DFT results

formula, symmetry, system, functional, remark, result, expt.
La₂Mn₃Ir₃Ge₄, P2/m, -0.75% biaxial strain in the (001) plane, DFT (PBEsol), -, lattice constant a 5.423 Å; lattice constant b 7.616 Å; lattice constant c 5.510 Å; density 10.88 g/cm³; mean distance to the nearest neighbour 2.577 Å; shortest distance from Ge to its first shell of neighbours 2.426 Å, -
NiFe, Fmmm, -1% uniaxial strain along [100], DFT (PBEsol), -, lattice constant a 4.869 Å; lattice constant b 7.086 Å; lattice constant c 9.983 Å; density 8.835 g/cm³; mean distance to the nearest neighbour 2.435 Å; shortest distance from Fe to its first shell of neighbours 2.434 Å, "unstrained NiFe (tetrataenite, P4/mmm): density 8.28 g/cm³"
ordered Cd₀.₅Hg₀.₅Se₀.₅Te₀.₅, P3m1, -, DFT (PBEsol), -, lattice constant a 4.466 Å; lattice constant c 7.305 Å; density 6.837 g/cm³; mean distance to the nearest neighbour 2.690 Å, -
AlB2, P6/mmm, -, DFT (r2SCAN), -, lattice constant a 2.994 Å; lattice constant c 3.255 Å; density 3.194 g/cm³; mean distance to the nearest neighbour 1.944 Å, "a = 3.005, c = 3.253 Å, density 3.19 g/cm³ (298 K)"
Sc8Zr3Fe4, Fm-3m, -, DFT (PBE), -, lattice constant a 13.19 Å, -
ordered HgSe₀.₅Te₀.₅, R3m, -, DFT (PBE), -, lattice constant a 4.577 Å; lattice constant c 22.38 Å; density 7.458 g/cm³; mean distance to the nearest neighbour 2.756 Å, -
ordered NaReAs₀.₅P₀.₅, P4mm, -1.5% biaxial strain in the (001) plane, DFT (PBE), -, lattice constant a 3.907 Å; lattice constant c 7.288 Å; density 7.826 g/cm³; mean distance to the nearest neighbour 2.625 Å; shortest distance from As to its first shell of neighbours 2.543 Å; longest distance from As to its first shell of neighbours 2.543 Å, -
Ni₄AgCuSn₂, R3̄m, -, DFT (PBEsol), -, lattice constant a 4.231 Å; lattice constant c 20.85 Å; density 9.918 g/cm³; mean distance to the nearest neighbour 2.533 Å; shortest distance from Sn to its first shell of neighbours 2.537 Å; longest distance from Sn to its first shell of neighbours 3.000 Å, -
LaYN₂, P4/mmm, -, DFT (r2SCAN), -, lattice constant a 3.619 Å; lattice constant c 5.113 Å; density 6.343 g/cm³; mean distance to the nearest neighbour 2.556 Å, -
CsRbMnCl4, I4mm, no spin, DFT (PBE), -, lattice constant a 4.875 Å; lattice constant c 16.70 Å; density 3.474 g/cm³; mean distance to the nearest neighbour 2.694 Å, -
Sc3BN4, Pm, -, DFT (PBEsol), -, lattice constant a 4.540 Å; lattice constant b 3.637 Å; lattice constant c 11.56 Å; density 3.510 g/cm³; mean distance to the nearest neighbour 1.832 Å; β of the conventional cell 91.58 °, -
GeSi₄C, Imm2, +2% uniaxial strain along [001], DFT (LDA), -, lattice constant a 3.544 Å; lattice constant b 3.609 Å; lattice constant c 15.78 Å; density 3.240 g/cm³; mean distance to the nearest neighbour 2.172 Å; shortest distance from Ge to its first shell of neighbours 2.115 Å, -
ordered Sn₀.₂₅Si₀.₇₅C, P4̄3m, -0.5% biaxial strain in the (111) plane, DFT (PBEsol), -, lattice constant a 4.510 Å; density 4.543 g/cm³; mean distance to the nearest neighbour 1.931 Å; shortest distance from Si to its first shell of neighbours 1.907 Å; longest distance from Si to its first shell of neighbours 1.914 Å; strain normal to the (111) plane 0.157 %, -
Cs₂LiBiBr₆, Fm3̄m, -1% uniaxial strain along [111], DFT (PBEsol), -, lattice constant a 11.04 Å; density 4.745 g/cm³; mean distance to the nearest neighbour 2.942 Å; shortest distance from Cs to its first shell of neighbours 3.883 Å; longest distance from Cs to its first shell of neighbours 3.921 Å; mean transverse strain 0.292 %, -
lanthanum oxytelluride (La₂O₂Te), I4/mmm, +1% biaxial strain in the (001) plane, DFT (PBE), -, lattice constant a 4.177 Å; lattice constant c 13.10 Å; density 6.357 g/cm³; mean distance to the nearest neighbour 2.643 Å; shortest distance from Te to its first shell of neighbours 3.622 Å; longest distance from Te to its first shell of neighbours 4.451 Å, "unstrained La2O2Te (tetragonal, I4/mmm): a = 4.12, c = 13.1 Å"
germanium difluoride (GeF₂), Pnma, -, DFT (PBEsol), doubtful, lattice constant a 6.451 Å; lattice constant c 8.212 Å, -